First-principles data

the study of a defect (r²SCAN, against HSE06's band edges, with one trapped carrier's self-interaction removed) predicts that interstitial F in Mg2AsN3 in Cmc21 has a formation energy of the defect with the Fermi level at mid-gap, under growth conditions that favour it of 3.41 eV and a midgap interstitial formation energy E_form relative to the elemental phase of -1.69 eV.